Calculated properties

compound	symmetry	case	functional	remark	result	measured
Pt3Ge (101) surface	I4/mcm	slab: large	r2SCAN	-	E_ad of O using r²SCAN 1.24 eV; r²SCAN adsorption energy of OH 0.24 eV; atomic oxygen adsorption energy minus OH adsorption energy from the r²SCAN meta-GGA 1.00 eV	-
AcVO4	P2_1/c	-	r2SCAN	-	net magnetic moment μ 0.00 μ_B/atom	-
Mn13Si2	P-1	-	r2SCAN	-	density 6.50 g cm⁻³; energy above the convex hull of competing phases 80 meV atom⁻¹; cohesive energy (E_coh) 3.49 eV/atom; D(E_F) 0.64 per eV per atom	-
La2Th (031) surface	Immm	-	r2SCAN+rVV10	-	vacuum work function 3.47 eV	-
CuInZrS3	Cmcm	-	r2SCAN	-	cell volume per atom 21.1 Å3/atom	-
La2Zr2O5SeS	Cmcm	-	r2SCAN	-	formation energy per atom -3.37 eV/atom	-
In20Sn3N24	P31m	-	HSE06	-	calculated VBM–CBM gap 0.45 eV	-
Sr2Mn2OF6	Fd-3m	-	r2SCAN+rVV10	-	cell volume per atom 14.7 Å3/atom	-
CoNi2 (0001) surface	R-3m	slab: large	RPBE	-	ΔE_O (RPBE) 0.54 eV	-
Ba4In2Te2S5	P4/mbm	-	r2SCAN+rVV10	-	elastic shear modulus 22 GPa; elastic modulus (E) 55 GPa	-
Ga7Se10	C2	-	r2SCAN+rVV10	-	B_0 37 GPa	-
Hg4Zr11N10	P-3m1	-	r2SCAN	-	cell volume per atom 14.4 Å3/atom	-
Os4GeSi7	Cc	-	the study of doping limits (r2SCAN, against HSE06's band edges)	-	p-type Fermi level limit above E_v -0.42 eV; n-type Fermi-level pinning position below the conduction band edge -0.06 eV	-
LuSI	Pmmn	-	HSE06	-	calculated direct band gap 3.67 eV; density 5.06 g cm⁻³; energy above the convex hull of competing phases -29 meV atom⁻¹	LuSI (hexagonal): density 5.7 g/cm³ (X-ray density)
KTa3MoSi8N16	P-6m2	-	r2SCAN	-	elastic shear modulus 55 GPa; elastic modulus (E) 138 GPa	-
Ti3CN2	I4/mmm	-	r2SCAN	-	density 5.25 g cm⁻³; energy above the convex hull of competing phases 6 meV atom⁻¹; cohesive energy (E_coh) 6.86 eV/atom; D(E_F) 0.34 per eV per atom	-
Hf5Al2C3	R-3m	-	r2SCAN	-	cell volume per atom 15.8 Å3/atom	-
TeSO6	C2/m	-	r2SCAN+D4	-	net magnetic moment μ 0.00 μ_B/atom	-
Mo3As (110) surface	I-42m	-	r2SCAN	-	γ_surf 1.14 J/m²	-
KYCdSeS2	R3m	-	r2SCAN+rVV10	-	formation energy per atom -1.69 eV/atom	-
CsCeZnS3	Cmcm	-	r2SCAN	-	cell volume per atom 29.5 Å3/atom	-
LiAg2P3S9	C2/m	-	r2SCAN+rVV10	-	cell volume per atom 20.8 Å3/atom	-
Cu3Ga (112) surface	I4/mmm	sites: 1	RPA, on RPBE's structures	relaxed again to a volume 8% larger than its try's	H adsorption energy (RPA) -0.34 eV; S adsorption energy (RPA) -1.24 eV; E_ads(H) − E_ads(S) (RPA) 0.90 eV	-
Mg2Cr8Pd9Pt4Cd	P4/mmm	-	r2SCANh	-	cell volume per atom 15.0 Å3/atom	-